Simulation summary

monoclinic HfO₂ (P2₁/c), tungsten-for-hafnium substitution next to a strontium-for-hafnium substitution (W_Hf–Sr_Hf), charge -2, spin 1, about C1 symmetry, nucleus: Hf with 7 O at 2.06 to 2.26 Å, 3.4 Å from the atom with the most spin / r2SCAN on HSE06 geometries (remark: hardly checked against measurements for such a metal; the isotropic part lacks core polarization) / isotropic hyperfine coupling constant of ¹⁷⁷Hf 6.41 MHz / ¹⁷⁷Hf dipolar HFC A_dip (A∥ = A_iso + 2A_dip) -0.20 MHz